r2SCAN on HSE06 geometries predicts that Sc on Hf's site in monoclinic HfO2 (space group P21/c) (charge 0, spin 1/2, about C1 symmetry, nucleus: O with 3 Hf at 2.04 to 2.19 Å, 2.7 Å from the atom with the most spin) (remark: a lower, rearranged state exists; in a test radical the isotropic part was over 25% off the all-electron value) has an isotropic ¹⁷O hyperfine coupling a of -13.7 MHz and an axial ¹⁷O hyperfine coupling b (A∥ = a + 2b) of -12.1 MHz.

DD-PBE0 on HSE06 geometries predicts that Co on Zn's site in wurtzite ZnO (space group P63mc) (charge 0, spin 3/2, about C3v symmetry, nucleus: O with 4 Zn at 1.97 to 1.98 Å, 4.98 Å from the atom with the most spin, mean of 9 alike) has an isotropic ¹⁷O hyperfine coupling a of -0.42 MHz, an axial ¹⁷O hyperfine coupling b (A∥ = a + 2b) of -0.15 MHz, a quadrupole coupling eQVzz/h of ¹⁷O of 0.07 MHz and a net spin on the atom (in its Voronoi cell) of 0.001 electrons.

PBEsol on HSE06 geometries predicts that a C atom occupying a Si lattice site (C_Si) in α-quartz SiO2 (charge -1, spin 1/2, about C1 symmetry, nucleus: O with 1 C at 1.36 Å and 1 Si at 1.63 Å, 1.36 Å from the atom with the most spin, the higher in isotropic coupling's size of 2 such) (remark: this charge is never the stable one) has an isotropic ¹⁷O hyperfine coupling a of -3.82 MHz, an axial ¹⁷O hyperfine coupling b (A∥ = a + 2b) of -16.5 MHz, a quadrupole coupling eQVzz/h of ¹⁷O of -8.67 MHz and a net spin on the atom (in its Voronoi cell) of 0.093 electrons.

PBEsol on HSE06 geometries gives an O interstitial (O_i) in corundum (Al2O3) (charge +2, spin 1, about C1 symmetry, nucleus: O with 4 Al at 1.87 to 2.02 Å, 2.19 Å from the atom with the most spin) (remark: a lower, rearranged state exists; the ground state is unsure) an isotropic ¹⁷O hyperfine coupling a of -9.38 MHz, an axial ¹⁷O hyperfine coupling b (A∥ = a + 2b) of -16.2 MHz, a quadrupole coupling eQVzz/h of ¹⁷O of -1.13 MHz and a net spin on the atom (in its Voronoi cell) of 0.194 electrons.